First-principles data

At the r2SCAN level, ThPdIn (space group P-62m) shows a number of 5s electrons per indium atom in filled states of 1.1, an occupied In 5s band centre relative to EF of -5.86 eV, a number of 5p electrons per indium atom in filled states of 2.2 and an occupied In 5p band centre relative to EF of -2.39 eV.
At the r2SCAN level, Nb4GaGe (space group P4/mcc) shows a number of 4d electrons per niobium atom in filled states of 4.2, an occupied Nb 4d band centre relative to EF of -2.14 eV, a number of 4s electrons per gallium atom in filled states of 1.0, an occupied Ga 4s band centre relative to EF of -7.36 eV, a number of 4p electrons per gallium atom in filled states of 2.3 and an occupied Ga 4p band centre relative to EF of -3.06 eV.
According to r2SCAN, Ba5InGe2 (space group I4/mcm) has a number of 5p electrons per barium atom in filled states of 6.0, an occupied Ba 5p band centre relative to EF of -14.21 eV, a number of 5s electrons per indium atom in filled states of 1.7, an occupied In 5s band centre relative to EF of -4.90 eV, a number of 5p electrons per indium atom in filled states of 3.2 and an occupied In 5p band centre relative to EF of -0.79 eV.
At the r2SCAN+U level, YBiCr2O6 (space group R3) shows a number of 4d electrons per yttrium atom in filled states of 1.1, a centroid of the occupied Y 4d PDOS (E_VBM = 0) of -3.83 eV, a number of 6s electrons per bismuth atom in filled states of 1.8, a centroid of the occupied Bi 6s PDOS (E_VBM = 0) of -8.63 eV, a number of 6p electrons per bismuth atom in filled states of 1.3 and a centroid of the occupied Bi 6p PDOS (E_VBM = 0) of -4.45 eV.
At the r2SCAN level, Na2TiSi4O11 (space group I4/m) shows a number of 3d electrons per titanium atom in filled states of 1.9, a centroid of the occupied Ti 3d PDOS (E_VBM = 0) of -3.13 eV, a number of 3p electrons per silicon atom in filled states of 0.9, a centroid of the occupied Si 3p PDOS (E_VBM = 0) of -5.50 eV, a number of 2p electrons per oxygen atom in filled states of 5.1 and a centroid of the occupied O 2p PDOS (E_VBM = 0) of -3.38 eV.
According to r2SCAN, Ba6Ir2Au (space group P-31m) has a number of 5p electrons per barium atom in filled states of 6.0, an occupied Ba 5p band centre relative to EF of -13.88 eV, a number of 5d electrons per iridium atom in filled states of 8.9, an occupied Ir 5d band centre relative to EF of -1.66 eV, a number of 5d electrons per gold atom in filled states of 9.9 and an occupied Au 5d band centre relative to EF of -4.40 eV.
At the r2SCAN level, Zr2CoPt3Si4 (space group P-4m2) shows a number of 3p electrons per silicon atom in filled states of 3.0 and an occupied Si 3p band centre relative to EF of -4.61 eV.
At the r2SCAN level, SmAg2Ge2 (space group I4/mmm) shows a number of 5d electrons per samarium atom in filled states of 2.2, an occupied Sm 5d band centre relative to EF of -2.59 eV, a number of 4d electrons per silver atom in filled states of 9.8, an occupied Ag 4d band centre relative to EF of -5.50 eV, a number of 4s electrons per germanium atom in filled states of 1.4 and an occupied Ge 4s band centre relative to EF of -9.25 eV.
At the r2SCAN level, HfMoN (space group P4/nmm) shows a number of 5d electrons per hafnium atom in filled states of 2.4, an occupied Hf 5d band centre relative to EF of -3.84 eV, a number of 4d electrons per molybdenum atom in filled states of 5.1, an occupied Mo 4d band centre relative to EF of -2.36 eV, a number of 2p electrons per nitrogen atom in filled states of 4.1 and an occupied N 2p band centre relative to EF of -5.15 eV.
According to r2SCAN+U, Rb2TlNpF8 (space group I-4m2) has a number of 6d electrons per neptunium atom in filled states of 1.3, a centroid of the occupied Np 6d PDOS (E_VBM = 0) of -3.91 eV, a number of 5f electrons per neptunium atom in filled states of 3.3, a centroid of the occupied Np 5f PDOS (E_VBM = 0) of -1.64 eV, a number of 2p electrons per fluorine atom in filled states of 5.5 and a centroid of the occupied F 2p PDOS (E_VBM = 0) of -2.68 eV.
According to r2SCAN, ordered Mg0.5Zn0.5Ga2 (space group Pmmm) has a number of 3d electrons per zinc atom in filled states of 9.9, an occupied Zn 3d band centre relative to EF of -7.82 eV, a number of 4s electrons per gallium atom in filled states of 1.3, an occupied Ga 4s band centre relative to EF of -5.69 eV, a number of 4p electrons per gallium atom in filled states of 2.3 and an occupied Ga 4p band centre relative to EF of -4.03 eV.
According to r2SCAN, Zr2PTe (space group R3m) has a number of 5p electrons per tellurium atom in filled states of 4.4 and an occupied Te 5p band centre relative to EF of -4.40 eV.
At the r2SCAN level, YPd7As2 (space group I4/mmm) shows a number of 4d electrons per yttrium atom in filled states of 1.9, an occupied Y 4d band centre relative to EF of -3.08 eV, a number of 4d electrons per palladium atom in filled states of 9.2, an occupied Pd 4d band centre relative to EF of -3.27 eV, a number of 4s electrons per arsenic atom in filled states of 1.6 and an occupied As 4s band centre relative to EF of -12.26 eV.
According to r2SCAN, ordered Rb3.5Na0.5BeO3 (space group P-1) has a number of 4p electrons per rubidium atom in filled states of 5.9, a centroid of the occupied Rb 4p PDOS (E_VBM = 0) of -10.79 eV, a number of 2p electrons per oxygen atom in filled states of 5.3 and a centroid of the occupied O 2p PDOS (E_VBM = 0) of -1.10 eV.
At the r2SCAN+rVV10 level, CsEuHgTe3 (space group Cmcm) shows a number of 5p electrons per cesium atom in filled states of 6.0, an occupied Cs 5p band centre relative to EF of -8.30 eV, a number of 5d electrons per europium atom in filled states of 1.8, a number of 4f electrons per europium atom in filled states of 6.6, an occupied Eu 4f band centre relative to EF of -0.60 eV and a number of 5d electrons per mercury atom in filled states of 9.9.
According to r2SCAN, Au4In3Sn (space group I4/mmm) has a number of 5s electrons per tin atom in filled states of 1.7, an occupied Sn 5s band centre relative to EF of -7.03 eV, a number of 5p electrons per tin atom in filled states of 2.5 and an occupied Sn 5p band centre relative to EF of -3.49 eV.
According to r2SCAN, Sr2MnHfS5 (space group Cmc2_1) has a number of 3d electrons per manganese atom in filled states of 5.3, a centroid of the occupied Mn 3d PDOS (E_VBM = 0) of -2.15 eV, a number of 5d electrons per hafnium atom in filled states of 2.6, a number of 3p electrons per sulfur atom in filled states of 5.1 and a centroid of the occupied S 3p PDOS (E_VBM = 0) of -2.37 eV.
According to r2SCAN, MgMnScS4 (space group C2/c) has a number of 3d electrons per manganese atom in filled states of 5.2, a centroid of the occupied Mn 3d PDOS (E_VBM = 0) of -3.08 eV, a number of 3d electrons per scandium atom in filled states of 1.6, a number of 3p electrons per sulfur atom in filled states of 5.0 and a centroid of the occupied S 3p PDOS (E_VBM = 0) of -2.61 eV.
At the r2SCAN level, LaMnIrSi2 (space group I-4m2) shows a number of 5d electrons per iridium atom in filled states of 8.1, an occupied Ir 5d band centre relative to EF of -3.40 eV, a number of 3p electrons per silicon atom in filled states of 3.0 and an occupied Si 3p band centre relative to EF of -3.63 eV.
At the r2SCAN+rVV10 level, C26H40P2 (space group P-1) shows a number of 2p electrons per carbon atom in filled states of 3.2, a centroid of the occupied C 2p PDOS (E_VBM = 0) of -5.03 eV, a number of 1s electrons per hydrogen atom in filled states of 0.7, a centroid of the occupied H 1s PDOS (E_VBM = 0) of -5.11 eV, a number of 3p electrons per phosphorus atom in filled states of 3.0 and a centroid of the occupied P 3p PDOS (E_VBM = 0) of -2.48 eV.
According to r2SCAN, Hf2Nb3Ge4 (space group P2_1/c) has a number of 4p electrons per germanium atom in filled states of 2.9 and an occupied Ge 4p band centre relative to EF of -3.97 eV.
At the r2SCAN level, Y2In2AlSn3 (space group Pmmm) shows a number of 4d electrons per yttrium atom in filled states of 2.3, an occupied Y 4d band centre relative to EF of -2.64 eV, a number of 5s electrons per indium atom in filled states of 1.2, an occupied In 5s band centre relative to EF of -5.51 eV, a number of 5p electrons per indium atom in filled states of 2.0 and an occupied In 5p band centre relative to EF of -3.55 eV.
According to r2SCAN, Ag4ZnGa4 (space group I4/mmm) has a number of 4d electrons per silver atom in filled states of 9.8, an occupied Ag 4d band centre relative to EF of -5.43 eV, a number of 3d electrons per zinc atom in filled states of 10, an occupied Zn 3d band centre relative to EF of -7.93 eV, a number of 4s electrons per gallium atom in filled states of 1.3 and an occupied Ga 4s band centre relative to EF of -5.98 eV.
At the r2SCAN level, ScPd9Ga2 (space group P4/mmm) shows a number of 3d electrons per scandium atom in filled states of 1.7, an occupied Sc 3d band centre relative to EF of -2.47 eV, a number of 4d electrons per palladium atom in filled states of 9.3, an occupied Pd 4d band centre relative to EF of -2.70 eV, a number of 4s electrons per gallium atom in filled states of 1.2 and an occupied Ga 4s band centre relative to EF of -6.20 eV.